Simulation summary

| formula | symmetry | case | theory | remark | result |
|---|---|---|---|---|---|
| bixbyite diindium trioxide | Ia-3, #206 | defect pair of substitutional Si on the In site and substitutional Mg on the In site (Si_In–Mg_In), charge +1, spin 1/2, on the In site with 6 O at a mean 2.18 Å and the In site with 6 O at a mean 2.19 Å, about C1 symmetry, nucleus: In with 6 O at 2.13 to 2.34 Å, 2.13 Å from the atom with the most spin | HSE06 | a lower, rearranged state exists | ¹¹⁵In nuclear quadrupole coupling constant 73.6 MHz; EFG asymmetry parameter η 0.62; atomic spin population (Voronoi partitioning) -0.009 electrons; local s-channel spin population (PAW-sphere projection) -0.005 electrons; p-orbital spin population in the atom's PAW sphere -0.008 electrons; integrated d spin density inside the atomic PAW sphere -0.001 electrons |
| hexagonal gallium mononitride | - | defect pair of a vacancy on the Ga sublattice and substitutional In on the Ga site (V_Ga–In_Ga), charge 0, spin 3/2, about Cs symmetry, nucleus: In with 4 N at 2.06 to 2.15 Å, part of the defect, 3.22 Å from the atom with the most spin | r2SCAN on HSE06 geometries | - | ¹¹⁵In nuclear quadrupole coupling constant -142 MHz; atomic spin population (Voronoi partitioning) -0.002 electrons |
| monoclinic InGaZnO₄ (indium gallium zinc oxide) | P2/m, #10 | substitutional Mn on the Ga site (Mn_Ga), Ga and Zn ordered in rows, charge -1, spin 5/2, about Cs symmetry, nucleus: In with 6 O at 2.17 to 2.23 Å, 3.66 Å from the atom with the most spin | HSE06 | - | ¹¹⁵In nuclear quadrupole coupling constant 185 MHz; EFG asymmetry parameter η 0.27; atomic spin population (Voronoi partitioning) 0.002 electrons; local s-channel spin population (PAW-sphere projection) 0.001 electrons; p-orbital spin population in the atom's PAW sphere 0.001 electrons |